Calculated properties

formula	space group	functional	E_f [eV atom⁻¹]
Ag2TiTe3	C2/m	r²SCAN+rVV10	-0.3
Zn2ScTe4	R-3m	r²SCAN+rVV10	-0.7
Ca2SnS4	Pbam	r²SCAN+rVV10	-1.6
Na2AgAs	Pnma	r²SCAN+rVV10	-0.4